r2SCAN meta-GGA predicts that an O atom (of a hydroxyl; neighbours Zn at 2.11 Å (which has 4 O), In at 2.28 Å (6 O), In at 2.37 Å (6 O); H at 0.975 Å; 0.97 Å from the defect) at interstitial H (charge +1; as a hydroxyl; nearest metals Zn at 2.5 Å, Zn at 2.5 Å, In at 2.8 Å, In at 2.8 Å and Ga at 2.9 Å) in InGaZnO4 (amorphous, low density, 5.24 g/cm³) (remark: such values missed their lab check; a learned potential made the glass; includes a lasting rearrangement of the glass) has a ¹⁷O C_Q of -5.89 MHz and a quadrupolar asymmetry of 0.40.

r2SCAN meta-GGA gives a Ga atom (neighbours O at 1.87, 1.93, 1.94, 1.95 and 1.96 Å; nearest metal Ga at 2.87 Å; 2.9 Å from the defect) at interstitial H (charge 0; as unbonded H; nearest metals Ga at 2.6 Å, Ga at 2.9 Å, Ga at 2.9 Å, Ga at 2.9 Å and Ga at 3.0 Å) in glassy Ga2O3 (remark: a learned potential made the glass; the structure isn't a minimum in HSE06; this method's Ga and In couplings were 30 to 70% too small in two measured radicals; the isotropic part lacks core polarization; this form is never the stable one in HSE06) a Ga-69 isotropic HFCC of -13.3 MHz, a ⁶⁹Ga hyperfine tensor principal component with the smallest absolute value of -12.8 MHz, a ⁶⁹Ga hyperfine coupling Ayy (intermediate-magnitude principal value) of -13.5 MHz and a largest-magnitude principal value of the ⁶⁹Ga hyperfine tensor of -13.7 MHz.

B3LYP-D4/C-PCM gives the aqueous cleavage of the Si-N bond of SiF3-NHSiH3 (a cluster model of silicon nitride) by water (helped by HF) (3 further explicit waters, etchant at 1 mol/L, associative path) (remark: this method missed its lab check; another path, with a much lower barrier, may be taken instead; rough, as its top isn't a saddle; ωB97M-V's Si-N barriers are far below those from measured etch rates) a rise in G at 25 °C evaluated between the same two points as the ωB97M-V barrier of 27.9 kJ/mol.

DD-PBE0 on HSE06 geometries predicts that Mg incorporated on the Si sublattice in quartz (silica) (space group P3_221) (charge -1, spin 1/2, about C1 symmetry, nucleus: Mg with 4 O at 1.84 to 2.01 Å, part of the defect, 2.01 Å from the atom with the most spin) (remark: HSE06, which gave the structure, may spread the hole too far) has a magnesium-25 quadrupole coupling constant eQV_zz/h of 19.5 MHz and an atomic spin population (Voronoi partitioning) of -0.005 electrons.

harmonic transition-state theory on optB88-vdW//rev-vdW-DF2 predicts that the reaction Ru(C6H6)(chd)* → Ru(cyclo[CCHCHCHCHCH])(chd)* + H* on Al-terminated RuAl(100) (chd: 1,3-cyclohexadiene) (remark: the same calculation in rev-vdW-DF2 missed its lab check on barriers; the barrier may be too low, as DFT didn't follow the whole path) has a log10 of the rate constant of the forward reaction in s⁻¹ at 200 °C of 6.6, a log10 of the rate constant of the forward reaction in s⁻¹ at 300 °C of 7.5, a log10 of the rate constant of the forward reaction in s⁻¹ at 400 °C of 8.2, a log10 of the reverse rate constant in s⁻¹ at 300 °C, per site at unit coverages of -12.2 and a log10 of the reactive sticking coefficient at 300 °C of -3.6.

ωB97M-V//ωB97X-D3(BJ) predicts that gaseous InH(NMe3) (name: hydrido(trimethylamine)indium) (remark: the ion is at best metastable) has an In 5p contribution to the orbital occupied by the extra electron in the fragmented anion of 99 % and an RMS radius of the excess-electron orbital in the fragmented anion of 2.9 Å.

scalar-relativistic CCSD(T) predicts that the silicon–chlorine neutral-atom pair in isolation (lowest electronic state found, spin-unrestricted) (remark: unlike r2SCAN's) has a 2M_S at R = 0.5 Å of 1.

transition-state theory on optB88-vdW//r²SCAN+rVV10 (no better than guessing on published processes) predicts that the initial uptake of tricarbonyl(trimethylenemethane)ruthenium after the inhibitor (dimethylamino)trimethylsilane (100 Pa; a layer with a one-molecule gap in each cell wherever it stays) on amorphous Si3N4 surface with 4.3 NH2 and 4.3 NH groups per nm², as against an amorphous SiO2 surface with 4.1 OH groups per nm² (precursor at 10 Pa) (remark: r2SCAN+rVV10 missed its lab check on sticking probabilities; first steps on ideal surfaces, not a film's selectivity; one patch of a glass that a learned potential made; the limits are for a further step that takes 1 s or no time; the reference surface relaxed to a lower form; the slab has a lower form; this approach missed its lab check on selectivity; uptake on SiO2 is rough) has a lower-bound log₁₀ uptake-rate ratio, Si3N4/SiO2, at 150 °C of 4.0, a lower-bound log₁₀ uptake-rate ratio, Si3N4/SiO2, at 250 °C of 1.9, an upper limit of the base-10 logarithm of the uptake rate on Si3N4 relative to SiO2 at 150 °C of 8.9 and an upper limit of the base-10 logarithm of the uptake rate on Si3N4 relative to SiO2 at 250 °C of 9.3.

transition-state theory on r²SCAN+rVV10 predicts that the reaction Si-C + H2O → Si-OH + H-C of one molecule with one Si-C bond in hydrogenated amorphous silicon carbonitride (SiCN:H) with 21% H (modelled as Si46N32C26H28) (at one 1.92 Å bond picked as typical, with the attacked Si bonded to 1 H, 1 N and 2 C, and the leaving C to 4 Si at angles of 97°, 111° and 119° to the bond) (remark: not checked against measurements; the glass is a bond-switching model; this glass's gap and easiest reactions may be those of defects; no tunnelling or back reaction) has a log10 rate coefficient (s⁻¹, molecule already at the bond, 400 °C) of 1.4, a log10(r/s⁻¹) for the per-bond rate r at 400 °C and an equilibrium gas pressure of 1 bar of -3.0, a log10 rate coefficient (s⁻¹, molecule already at the bond, 900 °C) of 6.4 and a log10(r/s⁻¹) for the per-bond rate r at 900 °C and an equilibrium gas pressure of 1 bar of 0.5.

harmonic transition-state theory on RPBE//rev-vdW-DF2 gives the dissociation of adsorbed MoOCl4 into adsorbed MoOCl3 and Cl on O-precovered Mo(110) (6.2 O atoms per nm²) (1.12 nm² cell) (remark: no saddle, as the path falls straight to the products; may be too fast, as any rise to the separated fragments isn't counted) a log10 of the probability of reaction per impinging gas molecule at 300 °C, provided the layer does not block it of 0.0.

HSE06 ΔSCF gives an O atom (bonded to 1 Al at 1.80 Å, 1 Ga at 1.83 Å and 1 In at 2.14 Å; 2.6 Å from the defect's centre; 0.4 Å into the amorphous Al2O3 from the interface) at an O vacancy with added F (charge +1; 2.3 Å into the amorphous Al2O3 from the interface) in a stack of a-Al2O3-coated a-InGaZnO4 (remark: atoms' shifts narrowly missed their lab check; one small model of the interface) an O 1s binding energy shift with respect to the same atom without the defect of 0.47 eV.

rev-vdW-DF2//r²SCAN+rVV10 gives the reaction SnCl4(g) → SnCl3* + Cl* (dissociative adsorption) at two bonded surface atoms (bare Ge and bare Ge) on otherwise H-covered Ge(110) (1.36 nm² cell) (remark: not checked against measurements) an energy of reaction, from isolated reactants to product of -2.11 eV.

rev-vdW-DF2 gives solid W(C5Me5)(C4H6)(NO) (C4H6 has SMILES C=CC=C) (molecular crystal, space group P21/c, 4 formula units per primitive cell, hypothetical packing copied from the Mo analogue) a mean W–N bond distance of 1.800 Å, a mean W–C bond distance of 2.312 Å, a closest intermolecular O···H contact of 2.40 Å, a closest intermolecular C···H contact of 2.69 Å and a closest intermolecular N···H contact of 2.63 Å.

HSE06 on r²SCAN geometries gives Mo hopping between interstitial positions in Ti2CN (space group I4_1/amd) (an ordered alloy) (remark: not checked against measurements; a hybrid on so coarse a k-mesh is unreliable in a metal) an Em in the (001) plane of 1.14 eV.

LAK on r²SCAN geometries predicts that an O atom (bonded to 3 In and 1 Zn; 3.12 Å from the defect) at an O vacancy holding two H (charge +2; as one H on metal and a hydroxyl; the missing O was bonded to 3 In and 1 Zn; nearest metals In at 2.0 Å, In at 2.5 Å, In at 2.6 Å, Zn at 2.6 Å and In at 3.6 Å) in amorphous In-Ga-Zn oxide (In:Ga:Zn = 5:1:3) (remark: such values missed their lab check; a learned potential made the glass) has a ¹⁷O C_Q of -1.24 MHz.

ωB97M-V//ωB97X-D3(BJ) predicts that the gas-phase dissociative electron attachment e⁻ + Ph → C6H4 (SMILES c1ccccc#1) + H⁻ (parent molecule: phenyl radical) (remark: not checked against measurements) has a minimum energy thermochemically required for the reaction at 0 K of 2.87 eV.

PBEsol ΔSCF on r²SCAN+rVV10 geometries predicts that a Mo atom (in ClMoO2; bonded to 2 O and Cl, and to 2 N of the surface) of the adsorbed product of the step N-H* + MoO2Cl2 → N-MoO2Cl* + HCl on NH2/H-terminated AlN(10-10) (one NH2 on each top-layer Al, one H on each top-layer N) (coverage 1.08 per nm²) (remark: its lab check passed, but had no case like this; its calibration, in a metal, may not carry over; the product may have lower forms; less sure, as electrons probably drifted into a level that the hole pulls down; functionals disagree widely; less sure for a transition metal in a compound) has a Mo 3d5/2 core-level binding energy (CLBE, from the surface's pre-adsorption vacuum level, aligned to one measured peak) of 235.27 eV.

ωB97X-D3(BJ) gives the gas-phase reaction Al(CH3)3 + cyclo[OSiH2OSiH2OSiH2] → Al(OSiH2OSiH2OSiH2CH3)(CH3)2 (second reactant: a molecular model of a siloxane ring of three Si; surface modeled: silica) (remark: the new group bends back onto the metal, which a surface may not allow) a separation in the product of the aluminum and carbon atoms whose bond was cleaved of 4.18 Å, a Mayer bond order of the broken Al-C bond in the product of 0.00, a distance between the newly bonded Al and O atoms in the product of 1.75 Å, a Mayer bond index for the Al-O bond formed in the product of 0.94, a distance between the newly bonded Si and C atoms in the product of 1.85 Å and a Mayer bond index for the Si-C bond formed in the product of 1.16.

r2SCAN meta-GGA predicts that an O atom (bonded to 2 In and 2 Zn; 3.43 Å from the defect) at interstitial H (charge -1; as a hydroxyl; nearest metals Ga at 2.3 Å, Zn at 2.5 Å, In at 2.7 Å, In at 2.8 Å and Zn at 2.8 Å) in In-Ga-Zn oxide (amorphous, 2:1:1 metal atomic ratio) (remark: such values missed their lab check; a learned potential made the glass; it may ionize in a larger cell; metals trap two of the electrons, and in HSE06 such forms are almost never as stable as charge +1; includes a lasting rearrangement of the glass) has a ¹⁷O C_Q of -3.28 MHz and a quadrupolar asymmetry of 0.14.

DD-RSH-CAM predicts that a Pd interstitial in rutile titanium dioxide (remark: a lower state may be missing; this method missed its lab check on levels) has a ZPL energy for hole capture by the +3 charge state of 2.08 eV, a lattice relaxation energy for hole capture by the +3 charge state of 1.27 eV, an average vibrational quantum for hole capture by a center of charge +3 of 68 meV, a lower bound on the HR factor for hole capture at charge +3 of 18.7, a classical barrier for nonradiative hole capture in charge state +3 of 0.13 eV and a luminescence peak if a centre of charge +3 captures a hole radiatively of 0.81 eV.

scalar-relativistic Hartree-Fock gives the bromine–cesium neutral-atom pair in isolation (lowest electronic state found, relative to the separate atoms) (remark: not checked against measurements) an interaction potential at an internuclear distance of 0.7 Å of 965.5 eV, an interaction potential at an internuclear distance of 0.8 Å of 590.5 eV, an interaction potential at an internuclear distance of 0.9 Å of 376.4 eV, an interaction potential at an internuclear distance of 1 Å of 251.5 eV, an interaction potential at an internuclear distance of 1.1 Å of 173.7 eV and an interaction potential at an internuclear distance of 1.2 Å of 121.9 eV.

ωB97M-V//r²SCAN+rVV10 gives the ligand transfer F* + Hacac → acac* + HF, which hands acac to the added Zr atom (originally bonded to 6 F) on β-ZrF4(100) with one added ZrF4 unit (1.54 nm² cell) (remark: r2SCAN+rVV10 missed its lab check on barriers; a higher saddle may lie on the way; a lower path may exist; a surface atom is also pulled from its site; the barrier may be largely the molecule's release from another site; the saddle may be that of another motion) an intrinsic activation energy (relative to the adsorbed reactant) of 0.61 eV, an ETS − E_separated reactants of -1.08 eV, a reverse barrier height referenced to the adsorbed products of 0.31 eV and an Ea,overall (largest rise from any state to a later one, incl. desorption) of 1.03 eV.

r²SCAN+rVV10 gives tetragonal (P42/nmc) Hf0.5Zr0.5O2 with Gd on 12.5% of the cation sites, Si on 6.25% of the cation sites and compensating vacancies on 3.12% of the O sites (stress-free, one quasi-random Hf13Zr13Gd4Si2O62 cell) (remark: this method missed its lab check; a more distorted form of the stress-free polar phase is lower; the tetragonal cell is distorted, and is tetragonal only on average) an energy relative to the polar orthorhombic Pca2_1 phase of -60.8 meV per formula unit.

r2SCAN meta-GGA gives an O atom (bonded to 3 Ga; 3.05 Å from the defect) (the lower in shift of 2 such) at an O vacancy holding one H (charge +1; as H on metal; the missing O was bonded to 2 Ga and 2 Zn; nearest metals Ga at 1.9 Å, Zn at 2.0 Å, Zn at 2.3 Å, Ga at 2.4 Å and Ga at 3.2 Å) in a-GaZnO (Ga:Zn = 5:1) (remark: not checked against measurements; a learned potential made the glass; without the cell's charged background, about 0.2 eV higher per unit of positive charge; with the core hole its sign may differ) an initial-state O 1s core-level binding energy shift relative to the O average in the defect-free film of 0.21 eV and an O 1s binding energy shift without final-state effects, relative to the same atom in the absence of the defect of 0.43 eV.